## (101) surface of α-cristobalite SiO2 with a single-silanol density of 4.9 nm⁻², etch step (*O)3Si(NH2) + H2O(g) → (*O)2Si(NH2)(OH) + *OH (H2O breaking the Si-O back bond), 1.63 nm² slab model
HSE06-D3(BJ)//r²SCAN+rVV10 results
theoretical Eg of the thin slab before reaction, surface states included: 6.97 eV
position of the slab's highest filled level prior to reaction, with the vacuum level set to zero: -8.25 eV
pre-reaction lowest unoccupied energy level of the slab with respect to vacuum: -1.28 eV
theoretical electronic gap of the thin slab model at the TS geometry, counting surface states: 6.41 eV
theoretical thin-slab band gap including surface states with the products adsorbed: 6.65 eV

## Si(100)-(2×1), with one H on each dimer atom, etch step (*Si)2(*SiH)SiF + HF(g) + H2O(g) → (*Si)2SiF2 + *SiH2 + H2O(g) (HF breaking the Si-Si dimer bond, with H2O as the proton's relay; doped with P; P in place of a subsurface Si, two bonds from the site), 1.18 nm² cell
HSE06-D3(BJ)//r²SCAN+rVV10 results
remark: a state is metallic, and so sensitive to the k-mesh; for very heavy doping, and the dopant's effect is uncertain by about 0.1 eV; its electronic state is in doubt; its k-points omit Γ, so the gap may be too wide
theoretical gap between the highest occupied and lowest unoccupied levels of the thin slab, surface states included, after the step and loss of any gaseous product: 0.04 eV